Calculated properties

r2SCAN+rVV10 predicts that BeZnSn2As4(1 1 4) surface [I-4] has a γ_surf of 0.97 J/m². r2SCAN gives BaSbO2Cl(0 1 0) surface [Cmcm] a γ_surf of 0.38 J/m². r2SCAN gives VPtAl(0001) surface [P6_3/mmc] a γ_surf of 1.61 J/m². r2SCAN+rVV10 predicts that PbSc2Te4(0 0 1) surface [I4_1/amd] (remark: perhaps lowered by a distortion) has a γ_surf of 0.53 J/m².